Simulation summary

Q: What does optB88-vdW give for triclinic ordered WSnTe1.5S2.5 (P1) (remark: doubtful: the cell and its end members may not have kept one structure)?
A: The energy of mixing ΔE_mix (reference states: WSnTe4 and WSnS4, both in space group Cm) is -3.838 meV/atom.

Q: What does BEEF-vdW give for W2Sn2Te5S3 (P1) (remark: doubtful: it includes the strain energy of another functional's geometry)?
A: The energy of mixing ΔE_mix (reference states: WSnTe4 and WSnS4, both in space group Cm) is -12.85 meV/atom.